[HSE06 on r²SCAN+rVV10 geometries] Ga-doped antipolar orthorhombic Pbca HfO2 with 18.8% Ga on the cation sites and 4.69% charge-compensating O vacancies on the O sites, cell and ions relaxed to zero stress, single Hf26Ga6O61 SQS cell (remark: not checked against measurements): E_HOMO − E_HOMO(polar Pca2_1 phase), anion-aligned = 0.08 eV, ΔEC relative to the polar Pca21 phase (aligned at the anions) = -0.05 eV
[r²SCAN] amorphous mixed oxide of indium, gallium and zinc in the atomic proportions 3:1:1, O atom (bonded to 2 In and 2 Ga; to 1 In and 2 Ga without the defect; 3.44 Å from the defect) at an O vacancy (charge +2; the missing O was bonded to 2 In and 2 Zn; nearest metals Zn at 2.2 Å, In at 2.4 Å, In at 2.5 Å, Zn at 2.7 Å and Ga at 3.4 Å) (remark: not checked against measurements; a learned potential made the glass; without the cell's charged background, about 0.2 eV higher per unit of positive charge; with the core hole its sign may differ): initial-state O 1s core-level shift (CLS) from the mean O binding energy in the defect-free film = 0.03 eV, O 1s binding energy shift without final-state effects, relative to the same atom in the absence of the defect = 0.21 eV
[RPBE on rescaled r²SCAN geometries] CuAl2 (I4/mcm), interstitial C paired with interstitial O, θ phase, 96-atom host supercell (remark: not checked against measurements): E_bind for the most energetically favourable geometry found (positive if bound) = 0.086 eV
[r²SCAN] amorphous InGaZnO4, O atom (bonded to 2 In, 1 Ga and 1 Zn; 2.96 Å from the defect) at an O vacancy holding one H (charge -1; as H on metal; the missing O was bonded to 1 In, 1 Ga and 1 Zn; nearest metals Ga at 1.8 Å, Zn at 2.1 Å, In at 2.6 Å, Zn at 2.7 Å and Zn at 3.3 Å) (remark: not checked against measurements; a learned potential made the glass; it may ionize in a larger cell; metals trap two of the electrons, and in HSE06 such forms are almost never as stable as charge +1; includes a lasting rearrangement of the glass; without the cell's charged background, about 0.2 eV higher per unit of positive charge; with the core hole its sign may differ): initial-state O 1s core-level shift (CLS) from the mean O binding energy in the defect-free film = 0.01 eV, O 1s binding energy shift without final-state effects, relative to the same atom in the absence of the defect = -0.24 eV
[scalar-relativistic MP2] isolated system of one neutral iron atom and one neutral rhenium atom, head-on approach along the lowest potential curve found, at the stated c.m. energy (remark: not checked against measurements; lacks spin-orbit coupling, which matters here; far from CCSD(T), as second order isn't enough): internuclear separation at closest approach for E = 3 eV = 1.479 Å, internuclear separation at closest approach for E = 10 eV = 1.385 Å, internuclear separation at closest approach for E = 30 eV = 1.247 Å
[r²SCAN] the asymmetric 43.2° grain boundary (5 -8 4)/(-10 -2 1) (Σ35) in CsCl-type RuAl: areal excess volume = 0.28 Å, nearest-neighbor Al-Al distance (shortest) = 2.59 Å, d_min(Al-Ru) = 2.35 Å, nearest-neighbor Ru-Ru distance (shortest) = 2.51 Å
[r²SCAN ΔSCF on r²SCAN+rVV10 geometries] gaseous triethoxyarsine (As(OEt)3), As atom (bonded to 3 O), molecule in vacuo (remark: its lab check passed, but lacked some of these elements): As 3d5/2 binding energy shift relative to As bonded to 3 H in gas-phase AsH3 = 0.56 eV, initial-state component of the As 3d5/2 binding energy shift with respect to As coordinated by 3 H atoms in gaseous AsH3 = 1.29 eV, As 3d5/2 final-state shift (screening part only) vs. As bonded to 3 H in AsH3(g) = -0.73 eV
[rev-vdW-DF2] CH3N/TiN(100) with mixed N/Ti termination: shortest N–Ti bond length between adsorbate and surface = 1.72 Å, intra-adsorbate C–H bond length = 1.11 Å, intra-adsorbate C–N bond length = 1.42 Å
[ωB97M-V//ωB97X-D3(BJ)] gaseous Os(OH)3, name: trihydroxoosmium (remark: a ground state's spin is unsure): Os-centred 5d character of the orbital holding the additional electron in the structurally relaxed anion = 91 %, O-centred 2p character of the orbital holding the additional electron in the structurally relaxed anion = 5 %, root-mean-square radius of the excess electron's orbital at the optimized anion geometry = 1.2 Å
[GGA-PBEsol] monoclinic ZrO2 (P21/c), εxx = εyy = +1% referred to the polar phase's (011) plane, this phase's own lowest-energy orientation (remark: not checked against measurements): pseudocubic lattice parameter, shortest axis = 5.001 Å, middle pseudocubic lattice parameter = 5.252 Å, length of the longest pseudocubic cell edge = 5.309 Å
[a collision-limit estimate on r²SCAN-D4//PBE0-D3(BJ)] the gas-phase reaction TaCl4 → TaCl3 + Cl (remark: not checked against measurements; a ground state's spin is unsure): log10(k∞,max/s⁻¹) at 200 °C = -31.5, log10(k∞,max/s⁻¹) at 300 °C = -23.2, log10(k∞,max/s⁻¹) at 400 °C = -17.3
[r²SCAN-D4//ωB97X-D3(BJ)] gas-phase DEA reaction W(CF3)Cl5 + e⁻ → W(CF3)Cl4⁻ + Cl (remark: not checked against measurements): thermodynamic threshold energy at 0 K = -0.99 eV
[r²SCAN+rVV10//rev-vdW-DF2] reaction Rh(cod)(Cp)* → Rh(cod)* + (Cp)* on Rh(111) precovered with 10.2 H per nm², 1.57 nm² cell, cod: 1,5-cyclooctadiene (remark: the same calculation in rev-vdW-DF2 missed its lab check on clean surfaces' barriers; any barrier to entering the layer is left out; the saddle is mainly another motion than the bond's breaking; the slab's lower magnetic state isn't used): transition-state level on the energy profile, with the gas-phase reactant as zero = -1.00 eV
[LAK on r²SCAN geometries] In-Ga-O in the amorphous phase (In:Ga at. ratio 1:5), O atom (bonded to 1 In and 2 Ga at 1.83 to 2.23 Å), non-defective cell, melt-quench realization 2 (remark: such values missed their lab check; a learned potential made the glass): ¹⁷O quadrupole coupling constant (C_Q) = 4.37 MHz
[r²SCAN+rVV10] slab model of the tetragonal HfO2 (112) surface (P42/nmc, free-standing, 8 cation layers), indexed with a = 3.6 Å, b = 3.6 Å, c = 5.2 Å, 3 × (O → 2 F) per 36 Å² surface cell on each side (remark: not checked against measurements; the film left that phase as it relaxed, and what it became depends on the search): slab excess energy over the bulk crystal and isolated HF and H2O at 0 K, divided by the combined area of both faces = -1.183 J/m^2, relative energy (references: monoclinic P21/c bulk, free HF and free H2O, 0 K) = -208.0 meV per cation, ΔE per O → 2 F exchange vs. the bare slab (HF in, H2O out, negative if favorable) = -2.475 eV, unsigned vacuum potential jump ΔV_vac between opposite faces = 0.01 eV
[rev-vdW-DF2] 1,3-CHD* → cyclo[CH2CHCHCHCHCH]* + H* on the Co(0001) surface, chd: 1,3-cyclohexadiene: transition-state C–H bond length for the bond being broken = 1.39 Å, ν_imag of the transition state (magnitude, slab frozen) = 658 cm⁻¹, net Bader charge of the adsorbate at the transition state = -0.53 e, ZPVE correction to the forward barrier height = -0.13 eV
[DD-RSH-CAM + a hydrogenic model with r²SCAN's band mass] w-InN, In-site Ta (remark: an unsure finite-size correction; spin-orbit coupling matters here, and is left out; less sure for a partly filled d or f shell; this method missed its lab check): (+2/+1) CTL above the VBM = 0.66 eV, (+2/+1) CTL below the CBM = 0.02 eV, (+1/0) CTL above the VBM = 0.68 eV, (+1/0) CTL below the CBM = 0.00 eV
[r²SCAN] tungsten segregated at the Ru(0001)∥N-terminated wz-AlN(000-1) coincidence interface, solute at its lowest-energy site, one per 0.76 nm², with AlN strained 0.5% and 0.5% to fit a 4:3 surface-cell match at 30° rotation (remark: an idealized interface, with no sites tried inside the AlN): distance between the tungsten solute and its closest nitrogen neighbor = 2.33 Å, distance between the tungsten solute and its closest ruthenium neighbor = 2.59 Å, distance between the tungsten solute and its closest aluminum neighbor = 2.89 Å, Bader charge of solute W = 1.21 e, μ_Hirshfeld(W solute) = 0.00 μ_B, Voronoi polyhedral volume of the W solute atom = 13.2 Å³
[r²SCAN+rVV10] bare Mo(110), bis(acetylacetonato)dioxomolybdenum adsorbed on a full inhibitor layer of butanethiol (bound by BuSH → C4H9S* + ½ H2; 5.9 per nm²), 1.54 nm² cell (remark: not checked against measurements): non-dissociative adsorption energy (negative if bound) = -0.81 eV
[optB88-vdW//rev-vdW-DF2] Ni(PF3)* ⟶ Ni* + PF3* dissociation on the Si-terminated (111) facet of NiSi2 (remark: the same calculation in rev-vdW-DF2 missed its lab check): forward activation barrier from the adsorbed reactant = 1.12 eV
[RPBE] Ag (Fm-3m), vacancy (remark: the same calculation in PBEsol missed its lab check): triply degenerate eigenvalue of the elastic dipole tensor (> 0 for dilatation of the crystal) = -2.4 eV
[HSE06 on r²SCAN+rVV10 geometries] Y_Al at the 180° domain wall parallel to (10-10) in hexagonal wurtzite AlN, IDB* zigzag wall, q = 0, 93 Å² of wall per defect, wall kept planar as it moves (remark: not checked against measurements): migration barrier for the domain-wall step through the defect, easier direction = 3.208 eV, activation energy for the domain wall to step through the defect (harder direction) = 3.358 eV, ΔE_barrier for the DW to pass the defect, overall, easier direction = 3.285 eV, Ea for domain-wall motion past the defect (overall, hard direction) = 3.358 eV, activation energy for motion of an equal area of pristine domain wall = 3.071 eV
[r²SCAN+rVV10] HF adsorbed on Si(100)-(2×1) with one NH2 and one H per dimer, all NH2 on the same side of the row, associative (non-dissociative) adsorption at 0.85 nm⁻² (remark: not checked against measurements): binding energy to the surface (negative if bound) = -0.79 eV
[r²SCAN+rVV10//rev-vdW-DF2] the reaction CH3CH(CH2)NC(CH3)NC(CH2)CH2* → CH3C(N)NC(CH2)CH2* + CH3CHCH2* on Cu(111) (remark: not checked against measurements): reaction energy with each species adsorbed separately = 0.53 eV